Simulation summary

HSE06-D3(BJ)//r2SCAN+rVV10 predicts that the etch step (*O)3Si(OH) + HCl(g) → (*O)3SiCl + H2O(g) (HCl replacing OH) on amorphous SiO2 with 1.4 free OH per nm² (at the Si that starts bonded to O at 1.62, O at 1.64, O at 1.64 and O at 1.66 Å, whose 1.62 Å bond breaks, 1.45 nm² cell) (remark: r2SCAN+rVV10 missed its lab check on barriers; one patch of a glass that a learned potential made; one site of one small amorphous model; other bonds change too; the surface is metastable, as it has a lower form) has an activation barrier (from the adsorbed state) of 1.20 eV, a transition-state energy (relative to the separated reactants) of 0.81 eV and a reverse barrier (from the adsorbed products) of 1.06 eV. HSE06-D3(BJ)//r2SCAN+rVV10 with a CCSD(T) cluster correction predicts that the etch step (*Si)(*SiH)2SiF + HF(g) + H2O(g) → (*SiH)2SiF2 + *SiH + H2O(g) (HF breaking the Si-Si back bond, with H2O as the proton's relay) on Si(110), with one H on each top Si atom (1.25 nm² cell) (remark: r2SCAN+rVV10 missed its lab check on barriers; a higher saddle may lie on the way; the saddle covers only part of the step) has an activation barrier (from the adsorbed state) of 1.67 eV, a transition-state energy (relative to the separated reactants) of 0.98 eV and a reverse barrier (from the adsorbed products) of 2.12 eV.